Computed values

| Crystal | Space group | Case | Method | Remark | Hole mass (harmonic mean over directions) [m_e] |
|---|---|---|---|---|---|
| InGa5Se2S4 | Cm | sheet, 1 layer | r²SCAN+D3(BJ) | doubtful | 2.700 |